Crystal, Space group, System, experiment, Functional, Remark, Result
LiTiZnGa, Pmmm, -, -, PBEsol, -, bulk elastic modulus 86 GPa
Sc3Ni2Zn, P4/mmm, -, -, N12, -, DOS near E_F (about ±0.4 eV) 0.749 states/eV per atom
ordered Hg0.75Zn0.25S0.25Te0.75, R3m, -, -, Stillinger-Weber (force field), -, lowest zone-centre optic mode frequency (negative when imaginary) 27.49 cm-1
ordered Cs0.5Na0.5MgAs, P4mm, -, -, r²SCAN, -, average electron effective mass 0.18 m₀
ordered Mg0.25Hg0.25Zn0.5Te0.25Se0.75, Cm, -, -, PBEsol, -, polycrystalline longitudinal sound velocity 3.696 km/s; shear sound speed (polycrystalline) 1.833 km/s; elastic Debye temperature θ_D 206.3 K
VB, I41/amd, -, "VB (Cmcm): band gap = 0 eV (metallic, no gap)", HSE06, -, calculated VBM–CBM gap 0.0 eV
D022 NbAl3, -, -0.5% uniaxial deformation along [100], -, PET-OMat-S (machine-learned potential), without LO-TO splitting, highest-frequency Γ mode without LO–TO splitting 352 cm-1
Ag2TeI6, R-3, -, -, r²SCAN, doubtful: it includes the strain energy of another functional's geometry, heat of formation -0.4 eV atom⁻¹
RhZn2Al, I-4m2, -, -, TM, -, cell volume per atom 14 Å³ per atom
BaAg2SiSeS3, Cm, -, -, PBEsol, doubtful, "one-third of the trace of the high-frequency dielectric tensor 7.037; n_avg (long-wavelength limit, mean over directions) 2.653"
SnTaNbSO5, Cm, -, -, r²SCAN, doubtful: the cell and its end members may not have kept one structure, ΔE_mix vs. Cm SnTaNbO6 and Cm SnTaNbS6 18.09 meV/atom
CsRbK2O4, C2, -, -, LDA, -, average electron effective mass 0.93 m₀
Zn6S5Te, Cm, -1% uniaxial deformation along [010], -, Stillinger-Weber (force field), without LO-TO splitting, highest-frequency Γ mode without LO–TO splitting 458 cm-1
La2Ag3NiAl2, P3m1, using the La2Pd3NiAl2 cell parameters, -, LDA, -, DOS near E_F (about ±0.2 eV) 0.812 states/eV per atom
ordered In0.8Al0.2P0.8As0.2, Imm2, -, -, PBEsol, -, cell volume per atom 25 Å³ per atom
TlHS, P-1, -, -, rVV10, doubtful, c lattice constant 9.988 angstrom
KCuSe, P63/mmc, -, -, r²SCAN, without LO-TO splitting, highest-frequency Γ mode without LO–TO splitting 188 cm-1
La2PtCu3, Pmm2, -, -, r²SCAN, -, cell volume per atom 21 Å³ per atom
ordered Al0.5Ga0.5, P-6m2, -, -, HSE03, -, calculated VBM–CBM gap 0.0 eV
TaP, I41md, "-2.4% uniaxial strain along [110], other dimensions held", -, SG4, -, elastic strain energy 14.87 meV/atom; axial stress under uniaxial loading (tensile positive) -13.15 GPa
Ti6HfAl, P-6m2, +0.5% biaxial strain in the (0001) plane, -, PET-OMat-S (machine-learned potential), -, elastic strain energy 0.391 meV/atom; half-trace of the in-plane stress tensor (compression negative) 0.714 GPa
Si5C2Ge3, R3m, -, -, HSE12s, -, calculated VBM–CBM gap 0.0 eV
BeAg2GeTe3Se, P1, -, -, HSE06, -, lowest zone-centre optic mode frequency (negative when imaginary) 31.57 cm-1
In3Al2GaSb6, P31m, "(0001)-plane biaxial strain: +1.5%, cell clamped out of plane", -, HSE06, -, calculated E_g^dir 0.617 eV; elastic strain energy 5.243 meV/atom; half-trace of the in-plane stress tensor (compression negative) 1.692 GPa
Fe7Ga, I4/mmm, "(110)-plane biaxial strain: +3%, cell clamped out of plane", -, PBEsol, -, lowest zone-centre optic mode frequency (negative when imaginary) 141.7 cm-1
ReSeTe, Pm, -, -, vdW-DF3-opt1, -, cell volume per atom 23 Å³ per atom
Zn3MoN4, Pmn21, "biaxial ε_∥ = -2%, (001) plane", -, r²SCAN, -, elastic strain energy 9.052 meV/atom; half-trace of the in-plane stress tensor (compression negative) -6.106 GPa
In5As2PSO2, Pmm2, -, -, MACE-MPA-0+D3(BJ) (machine-learned potential), -, frequency of the highest optical mode at Γ in the computed cell 463.5 cm-1
TaMo7, I4/mmm, -, -, PBEsol, -, cell volume per atom 16 Å³ per atom
magnetite (Fe3O4), Fd-3m, at 15 GPa, "Fe3O4 (spinel, Fd-3m) at ambient pressure: saturation moment per atom = 0.561 μB (116 K, just above Verwey transition)", PBEsol, "doubtful: the run may have ended in a false, metastable or unconverged electronic or spin state", net magnetization 0.9 Bohr magnetons per atom
CdZn2SeTe2, Imm2, -, -, HSE06, -, calculated E_g^dir 1.885 eV
CrRh3, P63/mmc, -, -, LDA, -, DOS near E_F (about ±0.2 eV) 1.097 states/eV per atom; spin polarization around the Fermi energy 13.85 %; maximum local spin moment 0.357 μB